Calculated properties

Q: What does r2SCAN+D3(BJ) give for CsBrF2 [P63/mmc] (on the lattice of CsIF2)?
A: The calculated direct gap Eg,dir is 3.625 eV.

Task: estimate the PBEsol result for monoclinic Pt₆Ru₂Cr [C2/m, monoclinic] (remark: not the ground state).
Answer: mean atomic volume 14.3 A^3/atom

Task: estimate the PET-OMat-S (machine-learned potential) result for Ru2PtNiAl4 [P4mm].
Answer: G_Hill 88.83 GPa, Young's modulus (Voigt–Reuss–Hill average) 229.0 GPa, c11 261.5 GPa, c12 151.2 GPa, c13 121.8 GPa and c33 317.7 GPa

Q: What does RPA@r2SCAN give for VSi [Fm-3m]?
A: The total energy with respect to the P213 structure is 499.7 meV atom⁻¹.

Q: What does rev-vdW-DF2 give for monoclinic RuS₄ [C2/c, monoclinic]?
A: The enthalpy of formation is 0.06 eV per atom.

Q: What does WC give for B5N4As [Imm2]?
A: The electronic density of states near the Fermi level (within about 0.2 eV) is 0.022 states/eV per atom.

Task: estimate the LDA result for tetragonal Zn₂CdMgSe₄ [I-42m, tetragonal].
Answer: effective mass of electrons 0.10 m_0

Q: What does PET-OMAD-S+D3(BJ) (machine-learned potential) give for Sr2OTe [P4/nmm] (at 4 GPa)?
A: The mean atomic volume is 23.5 A^3/atom.